Simulation summary

[DFT (PBE)] PdAu [R-3m, rhombohedral], Fe-for-Pd substitution (Fe_Pd), substituted fraction x = 1/16: D(E) averaged from about 0.4 eV below to about 0.4 eV above EF = 0.683 states/eV per atom, spin polarization around the Fermi energy = -15.06 %, total spin moment ms of the cell = 4.069 Bohr magnetons, maximum local spin moment = 3.323 Bohr magnetons
[optB86b-vdW] PtNiCuAl3 [R3m, rhombohedral]: D(E) averaged from about 0.4 eV below to about 0.4 eV above EF = 0.506 states/eV per atom
[r2SCAN meta-GGA] Ni3Cu3Sn2 [Pmm2, orthorhombic]: D(E) averaged from about 0.4 eV below to about 0.4 eV above EF = 0.500 states/eV per atom
[SCAN] Nb6AlIn [Pm-3, cubic]: D(E) averaged from about 0.4 eV below to about 0.4 eV above EF = 1.156 states/eV per atom